Simulation summary

Ba$_3$CaAs$_2$F$_2$ in P2$_1$ was studied in HSE06+D3, where its net magnetic moment μ equals 0.00 μB per atom. Within r²SCAN+rVV10, NaSn$_6$Ge$_{24}$MoTe$_{32}$ in P1 (remark: the magnetic order is undecided) is found to have a net magnetic moment μ of 0.05 μB per atom. NbSi$_2$N$_4$ in P-6m2 was studied in DFT (r2SCAN), where its net magnetic moment μ equals 0.00 μB per atom. Within DFT (r2SCAN), Al$_8$P$_6$Te$_3$ in P3m1 is found to have a net magnetic moment μ of 0.00 μB per atom. TaFeB in P-62m was studied in DFT (r2SCAN), where its net magnetic moment μ equals 0.11 μB per atom. Sr2HfZrO6 in P21/c was studied in DFT (r2SCAN), where its net magnetic moment μ equals 0.00 μB per atom. Within HSEsol, Cs$_{23}$AlTh$_{12}$Se$_{36}$ in Cm is found to have a net magnetic moment μ of 0.00 μB per atom. Within DFT (r2SCAN), NiRh$_3$Pt$_2$ in P4/mmm (remark: the magnetic order is undecided) is found to have a net magnetic moment μ of 0.30 μB per atom. K$_3$AsTe$_3$ in P2$_1$3 was studied in r²SCAN+rVV10, where its net magnetic moment μ equals 0.00 μB per atom. HfCuAu in P4/nmm was studied in DFT (r2SCAN) (remark: the magnetic order is undecided), where its net magnetic moment μ equals 0.07 μB per atom. KIrPtSi$_2$ in I-4m2 was studied in DFT (r2SCAN), where its net magnetic moment μ equals 0.00 μB per atom. PtTi$_{15}$O$_{32}$ in P-4m2 was studied in DFT (r2SCAN), where its net magnetic moment μ equals 0.00 μB per atom. Cs$_2$Ba$_5$Nb$_6$O$_{21}$ in R-3m was studied in DFT (r2SCAN), where its net magnetic moment μ equals 0.00 μB per atom. Within r²SCAN+rVV10, Y$_{12}$O$_{11}$(O$_2$)$_7$ in P1 is found to have a net magnetic moment μ of 0.00 μB per atom. Within DFT (r2SCAN), Rh2Pd3Au4Hg2Cd8 in Cmmm is found to have a net magnetic moment μ of 0.00 μB per atom. K$_4$MgO$_3$ in P-1 was studied in r²SCAN+rVV10, where its net magnetic moment μ equals 0.00 μB per atom.